According to DFT (r2SCAN), N1 O2 Zr2 in P-3m1, no. 164 has a theoretical bandgap of 0.0 eV.
According to DD-RSH-CAM, N3 Na1 Si2 in Cmc2_1, no. 36 has a theoretical bandgap of 6.8 eV.
According to G0W0 with spin-orbit coupling, BaSr2AgCdS3F3 in P-4m2 has a theoretical bandgap of 2.9 eV.
At the G0W0 with spin-orbit coupling level, BaV2WO6 in Amm2 shows a theoretical bandgap of 1.5 eV.
According to hybrid DFT (HSE06), Ga1 In1 Li2 Se6 Si2 Te2 in P1, no. 1 has a theoretical bandgap of 2.7 eV.
At the DFT (r2SCAN) level, KSr2GdSn12O16 in P3 shows a theoretical bandgap of 2.1 eV.
According to hybrid DFT (HSE06), Ge3TeSe2 in P3m1 has a theoretical bandgap of 0.7 eV.
At the hybrid DFT (HSE06) level, Ac3 As1 N1 Sb1 in Pnma, no. 62 shows a theoretical bandgap of 0.7 eV.
At the hybrid DFT (HSE06) level, Pd1 Pt1 S4 in P2_1/c, no. 14 shows a theoretical bandgap of 1.2 eV.
According to DFT (r2SCAN), In1 N3 Zr4 in P6_3/mmc, no. 194 has a theoretical bandgap of 0.0 eV.
At the r²SCAN+rVV10 level, InAlGe2Se2 in R3m shows a theoretical bandgap of 1.0 eV.
At the DFT (r2SCAN) level, Be3 Te4 Zn1 in P-4m2, no. 115 shows a theoretical bandgap of 2.3 eV.
In experiments on Ge1 S2 (amorphous), the optical gap is 3.2 eV (298 K, approximate). According to hybrid DFT (HSE06), Ge1 S2 in I4_1/a, no. 88 has a theoretical bandgap of 3.9 eV.
According to DFT (r2SCAN), C1 Mn2 Zn1 in P6_3/mmc, no. 194 has a theoretical bandgap of 0.0 eV.
At the DFT (r2SCAN) level, MgMoN2 in P-6m2 shows a theoretical bandgap of 0.7 eV.
According to hybrid DFT (HSE06), Ag1 Au2 Na1 O6 Ti2 in Cmcm, no. 63 has a theoretical bandgap of 1.9 eV.
At the G0W0 with spin-orbit coupling level, Cs2Na2SnSi11As10P2 in P1 shows a theoretical bandgap of 2.0 eV.
At the hybrid DFT (HSE06) level, Cs2Mg2Se2S in I4/mmm shows a theoretical bandgap of 2.5 eV.
According to r²SCANh, Al1 Lu1 Mg1 Se4 in Imma, no. 74 has a theoretical bandgap of 1.6 eV.
At the hybrid DFT (HSE06) level, Li1 O1 Rb1 in P6_3/mmc, no. 194 shows a theoretical bandgap of 3.8 eV.
At the r²SCAN+rVV10 level, Ca1 O4 U1 in R-3m, no. 166 shows a theoretical bandgap of 2.5 eV.
According to hybrid DFT (HSE06), Cs1 Ga1 Se2 in C2/c, no. 15 has a theoretical bandgap of 3.5 eV.
According to hybrid DFT (HSE06), Cr1 O6 Sc1 V2 in R3, no. 146 has a theoretical bandgap of 2.9 eV.
At the HSE06+D3 level, Al1 As2 Li1 Rb2 in Ibam, no. 72 shows a theoretical bandgap of 2.5 eV.
According to DFT (r2SCAN), B1 Co1 W1 in C2/m, no. 12 has a theoretical bandgap of 0.0 eV.
According to hybrid DFT (HSE06), H1 Li17 N6 in P31m, no. 157 has a theoretical bandgap of 2.6 eV.
According to hybrid DFT (HSE06), Cl4 Dy6 H8 O3 in P3m1, no. 156 (remark: 4f levels left out) has a theoretical bandgap of 2.0 eV.
According to hybrid DFT (HSE06), Li4AgI5 in I-4 has a theoretical bandgap of 4.6 eV.
At the hybrid DFT (HSE06) level, As3 B1 Ga2 in Cmc2_1, no. 36 shows a theoretical bandgap of 1.5 eV.
At the DFT (r2SCAN) level, Al2 Mg2 Na1 P1 Te4 in P2_1, no. 4 shows a theoretical bandgap of 2.8 eV.
According to GW (G0W0 from r²SCAN), Be3 K4 O5 in C2/c, no. 15 has a theoretical bandgap of 6.2 eV.
According to hybrid DFT (HSE06), Cs1 O2 Y1 in P6_3/mmc, no. 194 has a theoretical bandgap of 4.2 eV.